{"formula": "Fe4CoNi intermetallic", "sg": "C2/m", "xc": "DFT-r2SCAN", "net magnetic moment [μB per atom]": 2.35}
{"formula": "Ba2CrCl6", "sg": "P21/c", "xc": "r²SCAN+U+rVV10", "formation energy [eV per atom]": -2.42}
{"formula": "HfPt7 intermetallic", "sg": "I4/mmm", "xc": "DFT-r2SCAN", "interband ε2 (3 eV)": 15, "interband ε2 (5 eV)": 9.3}
{"formula": "Ni4Rh4Cu intermetallic", "sg": "I4/mmm", "xc": "DFT-r2SCAN", "resistivity times mean free path along worst axis [×10⁻¹⁶ Ω m²]": 10.3, "spin polarisation of current [%]": 46}